{"compound": "clean AlN(10-10)", "system": "N atom (in C9H17HfN2; bonded to 2 C and Hf, and to Al of the surface; one of 2 alike) of reacted HfCp(NMe2)3 (split into C9H17HfN2 (on Al and N) and C2H6N (on Al)), coverage 0.59 × 10¹⁴ cm⁻²", "method": "HSE06 ΔSCF on r2SCAN+rVV10 geometries", "remark": "its lab check passed, but had no case like this; other products may be lower", "N 1s core-level binding energy (CLBE, from the surface's pre-adsorption vacuum level, aligned to one measured peak) [eV]": 403.77, "N 1s relative binding energy (substrate line set to zero) [eV]": 2.65}
{"compound": "fluorinated monoclinic HfO2(-111), with 18.3 F per nm²", "system": "N atom (bonded to 2 C and Ta; N-C 1.45 Å, N-Ta 2.04 Å) of intact adsorbed Ta(NMe2)5, coverage 0.76 per nm²", "method": "HSE06 ΔSCF on r2SCAN+rVV10 geometries", "remark": "its lab check passed, but had no case like this; the surface is metastable, as it has a lower form; a bond of the surface opens", "N 1s core-level binding energy (CLBE, from the surface's pre-adsorption vacuum level, aligned to one measured peak) [eV]": 405.99}